{"formula": "V3TaNb2C6", "sg": "No. 174", "xc": "DFT-PBE", "D(E) averaged from about 0.4 eV below to about 0.4 eV above EF [states/eV per atom]": 0.526}
{"formula": "ordered Al0.5In0.5GaO3", "sg": "No. 164", "case": "+0.5% biaxial strain in the (0001) plane", "xc": "DFT-PBEsol", "lattice parameter a [angstrom]": 3.227, "lattice parameter c [angstrom]": 11.92, "ρ [g/cm^3]": 5.824, "average nearest-neighbor distance [angstrom]": 1.964, "minimum first-shell coordination distance d_min of Ga [angstrom]": 1.863, "longest Ga bond length in the first coordination shell [angstrom]": 1.991}
{"formula": "Pb2MgSn2Te5", "sg": "No. 99", "xc": "DFT-PBEsol", "remark": "doubtful", "D(E) averaged from about 0.2 eV below to about 0.2 eV above EF [states/eV per atom]": 0.293}
{"formula": "Ta3CrO8", "sg": "No. 71", "xc": "SevenNet-l3i5 (machine-learned potential)", "remark": "without LO-TO splitting", "highest optical phonon frequency at Γ [cm-1]": 697}